Computed values

formula & symmetry & theory & remark & enthalpy of mixing ΔH$_{mix}$ from the Fm$\bar{3}$m end members CaO and ZnO [meV/atom] \\
\hline
CaZn3O4 & Pm-3m & AM05 & doubtful: the cell and its end members may not have kept one structure & 93.10 \\